DFT results

formula; symmetry; system; method; remark; result; measured
ZrTi2Se6; -; neutral vacancy on the Ti sublattice in a sheet, supercell size: 27 atoms; HISS; -; "calculated maximum bandgap in the neighbourhood of the Fermi energy 1.691 eV; calculated E_gap (HOMO-LUMO) 1.691 eV"; -
trigonal GeSi11; #157; neutral Ge on the Si site (site 4 of 5), supercell size: 36 atoms; LAK; -; "calculated maximum bandgap in the neighbourhood of the Fermi energy 0.995 eV; calculated E_gap (HOMO-LUMO) 0.995 eV"; -
WAlO4; C2/m; Ge substituting for Al, 1 in 6; HSE06; doubtful: two programs disagree under PBEsol; "calculated maximum bandgap in the neighbourhood of the Fermi energy 1.125 eV; total spin moment per cell 1 Bohr magnetons"; -
trigonal RbScHgBr6; #149; -; HSE06+SOC; -; "calculated maximum bandgap in the neighbourhood of the Fermi energy 3.135 eV; calculated E_gap (HOMO-LUMO) 3.135 eV"; -
rhombohedral CsClF6; #166; S incorporated on the Cl sublattice, site fraction 1/4; HSE06; -; "calculated maximum bandgap in the neighbourhood of the Fermi energy 2.224 eV; calculated E_gap (HOMO-LUMO) 0.034 eV; total spin moment per cell 1 Bohr magnetons; maximum site-projected spin moment 0.151 Bohr magnetons"; -
monoclinic Pb3SSe2; #15; neutral interstitial Se, supercell size: 36 atoms; HSE06; -; "calculated maximum bandgap in the neighbourhood of the Fermi energy 0.669 eV; calculated E_gap (HOMO-LUMO) 0.669 eV"; -
orthorhombic MnAlSi; #62; Ga incorporated on the Al sublattice, site fraction 1/8; DD-PBE0+SOC; -; "calculated maximum bandgap in the neighbourhood of the Fermi energy 0.872 eV; calculated E_gap (HOMO-LUMO) 0.872 eV"; -
wolframite-type indium vanadate; -; Cd incorporated on the vanadium sublattice, site fraction 1/4; r2SCAN; -; "calculated maximum bandgap in the neighbourhood of the Fermi energy 1.299 eV; calculated E_gap (HOMO-LUMO) 0.000 eV"; -
tetragonal AgCuHgSiS4; #82; -; RS-DDH; -; "calculated maximum bandgap in the neighbourhood of the Fermi energy 1.348 eV; calculated E_gap (HOMO-LUMO) 1.348 eV"; -
ZnIn3AsSe4; P1; Hf substituting for In (site 2 of 3), 1 in 12; vdW-DF-cx; doubtful: the moment doesn't fit the electron count, so bands are partly filled on this k-mesh; "calculated maximum bandgap in the neighbourhood of the Fermi energy 1.017 eV; calculated E_gap (HOMO-LUMO) 0.000 eV"; -
rhombohedral ordered Mg0.125Zn0.875O; #160; neutral vacancy on the O sublattice (site 4 of 8), supercell size: 48 atoms; DD-r²SCANH; -; "calculated maximum bandgap in the neighbourhood of the Fermi energy 2.723 eV; calculated E_gap (HOMO-LUMO) 2.723 eV"; -
orthorhombic ordered In0.4Al0.6As0.6Sb0.4; #44; Sn incorporated on the Sb sublattice (next to 4 Al), site fraction 1/10; BEEF-vdW; -; "calculated maximum bandgap in the neighbourhood of the Fermi energy 0.351 eV; calculated E_gap (HOMO-LUMO) 0.000 eV"; -
tetragonal copper aluminum diselenide; #84; neutral vacancy on the Al sublattice, supercell size: 32 atoms; r²SCAN+D3(BJ)-ATM; doubtful: the cell, or its vacuum, may be too small for this result; calculated maximum bandgap in the neighbourhood of the Fermi energy 2.119 eV; undoped CuAlSe2 (chalcopyrite, I-42d): band gap = 2.67 eV
monoclinic CdHg2STe2; #8; -; M06-SX; -; "calculated maximum bandgap in the neighbourhood of the Fermi energy 0.882 eV; calculated E_gap (HOMO-LUMO) 0.882 eV"; -
trigonal InSb5Te9; #156; neutral vacancy on the Te sublattice (site 4 of 9), supercell size: 45 atoms; B3LYP; -; "calculated maximum bandgap in the neighbourhood of the Fermi energy 0.615 eV; calculated E_gap (HOMO-LUMO) 0.615 eV"; -
epsilon-indium(III) sulfide; -; -; DD-r²SCANH; -; "calculated maximum bandgap in the neighbourhood of the Fermi energy 1.716 eV; calculated E_gap (HOMO-LUMO) 1.716 eV"; In2S3 (β, I41/amd): band gap = 2.0 eV (direct)